Simulation summary

Al2PCl2Br in P2/m, +1.5% shear strain between [001] and [010]
functional: HSEsol
remark: doubtful: the cell may not be fully relaxed
computed smallest direct gap: 2.683 eV

ordered PtIn1.5Ga0.5 in #115, under uniaxial strain of -1% in the [100] direction
functional: PBE
cell volume per atom: 21 Å³/atom

ordered Sc0.8Al0.2N in #166, under +2.4% shear between [11-20] and [1-100]
functional: LDA
remark: doubtful: the gap is so narrow that the bands may be crossed or inverted
computed band-gap energy: 0.0 eV

ordered Sn0.25Ge0.75Se, ultrathin sheet, biaxial strain ε_∥ = +0.8%
functional: PBE+SOC
remark: doubtful
effective mass of electrons: 0.22 mₑ